2H-YCuO2, Er dopant on an Y site, 1 of 8 replaced by PBEsol -> net spin magnetisation per cell 3 Bohr magnetons, largest local magnetic moment (spin contribution) 2.804 Bohr magnetons
BaCa2ZnSe4 (Cmcm, orthorhombic), neutral vacancy on the Se sublattice (next to 4 Ca), calculated in a cell of 32 atoms by PBEsol (remark: doubtful: the moment doesn't fit the electron count, so bands are partly filled on this k-mesh) -> net spin magnetisation per cell 0.889 Bohr magnetons, largest local magnetic moment (spin contribution) 0.035 Bohr magnetons
LaMnF5 (C2/c), neutral F vacancy (next to 1 La and 1 Mn), 28-atom cell by LDA (remark: not the ground state; doubtful: the run may have ended in a false, metastable or unconverged electronic or spin state) -> net spin magnetisation per cell 19 Bohr magnetons
VSe (Cmcm), Fe substituting for V, 1 in 16 by PBEsol -> net spin magnetisation per cell 0.948 Bohr magnetons, largest local magnetic moment (spin contribution) 2.786 Bohr magnetons
La2MoO6 (I41/acd, tetragonal), Ru dopant on a Mo site, 1 of 4 replaced by r2SCAN -> net spin magnetisation per cell 2 Bohr magnetons, largest local magnetic moment (spin contribution) 0.920 Bohr magnetons
CsTe (Pbam, orthorhombic), Ba dopant on a Cs site, 6.25% Ba-doped by r2SCAN -> net spin magnetisation per cell 1 Bohr magnetons, largest local magnetic moment (spin contribution) 0.160 Bohr magnetons
USbS (P4/nmm, tetragonal), Ti dopant on a U site, 1 of 8 replaced by HSE06 -> net spin magnetisation per cell 20.51 Bohr magnetons, largest local magnetic moment (spin contribution) 2.439 Bohr magnetons
Cs4HClBr2 (P2/m, monoclinic), Te dopant on a Br site (site 2 of 2), 1 of 8 replaced by r2SCAN -> net spin magnetisation per cell 1 Bohr magnetons, largest local magnetic moment (spin contribution) 0.770 Bohr magnetons
Cr3AgO8 (P-1, triclinic), neutral vacancy on the Cr sublattice (4-fold site), calculated in a cell of 36 atoms by r²SCAN+rVV10 -> net spin magnetisation per cell 5 Bohr magnetons, largest local magnetic moment (spin contribution) 1.541 Bohr magnetons
FeBi2O6 (P42/mnm, tetragonal), Sb dopant on a Bi site, 1 of 8 replaced by HISS -> net spin magnetisation per cell 10.67 Bohr magnetons, largest local magnetic moment (spin contribution) 3.936 Bohr magnetons
monoclinic In2Ge2O7, Re dopant on an In site, 1 of 6 replaced by r²SCAN+D3(BJ)-ATM (remark: doubtful: the moment doesn't fit the electron count, so bands are partly filled on this k-mesh) -> net spin magnetisation per cell 2.83 Bohr magnetons, largest local magnetic moment (spin contribution) 1.611 Bohr magnetons
hexagonal GeSb4Te7, Pt dopant on a Sb site (site 1 of 2), 1 of 16 replaced by LDA (remark: doubtful) -> net spin magnetisation per cell 0.000 Bohr magnetons, largest local magnetic moment (spin contribution) 0.000 Bohr magnetons
K7TaAs4 (Pmn21), neutral As vacancy (8-fold site), 24-atom cell by PBEsol -> net spin magnetisation per cell 1 Bohr magnetons, largest local magnetic moment (spin contribution) 0.193 Bohr magnetons
Nb2MoO8 (P1, triclinic), Sn dopant on a Nb site (site 2 of 2), 1 of 6 replaced by PBEsol (remark: doubtful) -> net spin magnetisation per cell 0.166 Bohr magnetons, largest local magnetic moment (spin contribution) 0.028 Bohr magnetons
BaSr2Sc2O6 (I4/mmm, tetragonal), neutral Sc on the Sr site, calculated in a cell of 33 atoms by r2SCAN (remark: doubtful) -> net spin magnetisation per cell 0.500 Bohr magnetons, largest local magnetic moment (spin contribution) 0.036 Bohr magnetons
zircon-type BiVO4, Co dopant on a vanadium site, 1 of 6 replaced by AM05 (remark: doubtful: the moment doesn't fit the electron count, so bands are partly filled on this k-mesh) -> net spin magnetisation per cell 3.334 Bohr magnetons, largest local magnetic moment (spin contribution) 1.981 Bohr magnetons